DFT results

Ca2PtGa12 in P4/mmm / r2SCAN / partial DOS of Ca 3d states at EF per eV and Ca atom 0.25 / partial DOS of Pt 5d states at EF per eV and Pt atom 0.088 / partial DOS of Ga 4s states at EF per eV and Ga atom 0.039 / partial DOS of Ga 4p states at EF per eV and Ga atom 0.22
LiSr2PtN2 in Pmmm / r2SCAN / imaginary part of the dielectric constant due to interband transitions at 3 eV 6.1 / imaginary part of the dielectric constant due to interband transitions at 5 eV 3.4
Pa2H2SeS in P-3m1 / r2SCAN / enthalpy of formation -1.24 eV/atom
In2HfS3 in P21/m / r2SCAN+rVV10 / average volume of indium atoms by Bader partitioning 26.8 Å^3 / average volume of hafnium atoms by Bader partitioning 12.2 Å^3 / average volume of sulfur atoms by Bader partitioning 26.5 Å^3
Y6Al2ON in Fm-3m / r2SCAN / minimum yttrium–nitrogen bond distance d_min 2.35 Å / minimum yttrium–oxygen bond distance d_min 2.39 Å / minimum yttrium–aluminum bond distance d_min 3.35 Å
La2Pd7In12 in P-6 / r2SCAN / plasma energy 3.30 eV / Fermi-surface rms average of vF 5.53 ×10⁵ m/s / ρ·λ 26.9 ×10⁻¹⁶ Ω m² / ħω_p,min 2.18 eV / plasma frequency along the direction where it is highest 4.82 eV / ρλ along the most favorable axis 13.4 ×10⁻¹⁶ Ω m²
Hf2Ru3Ir3 in Pmmm / r2SCAN / occupation n_5d per Hf atom 3.0 / EF-referenced center of mass of the occupied Hf 5d partial DOS -3.00 eV / occupation n_4d per Ru atom 7.3 / EF-referenced center of mass of the occupied Ru 4d partial DOS -2.39 eV / occupation n_5d per Ir atom 7.9 / EF-referenced center of mass of the occupied Ir 5d partial DOS -3.07 eV
Sc2AgAl in P4/mmm / r2SCAN / spectral width of the hyperbolic regime 0.00 eV / average interband ε₂ between 800 and 2500 nm 27
MgZrNiCu in F-43m / r2SCAN / reflectance trough wavelength 720 nm / reflectance at the dip 42 %
MgGa2S4 in R-3m / r2SCAN+rVV10 / energy separation ΔE to the next valence band 0.00 eV
Fe2CoZnC in C2/m / r2SCAN / occupation n_2p per C atom 3.6 / EF-referenced center of mass of the occupied C 2p partial DOS -5.48 eV
K2Li14Zr3O14 in Immm / r2SCAN / electron DOS mass mde 1.0 m_0 / CB effective density of states at room temperature 2.6e+19 per cm³ / energy distance from the lowest conduction band to the next 0.04 eV / hole eff. mass 2.8 m_0 / valence band DOS mass 4.9 m_0 / 300 K effective density of valence-band states NV 2.7e+20 per cm³